Computed values

Formula & Symmetry & Case & Functional & Remark & no-phonon line energy for hole trapping by the defect in charge state +1 [eV] & Reorganisation energy λ for hole capture by a centre of charge +1 [eV] & avg. phonon energy (h⁺ capture at q = +1) [meV] & Lower bound on the HR factor for hole capture at charge +1 & Classical nonradiative hole-trapping barrier (defect charge +1 before capture) [eV] & Emission peak energy for radiative hole capture in charge state +1 [eV] \\
\hline
TiSnO4 & Cm, no. 8 & O vacancy defect, site 2a at 0.12 0 0.78 & r2SCAN with HSE06 band edges & further charges may be stable & 3.20 & 0.87 & 77 & 11.4 & 1.54 & 2.32 \\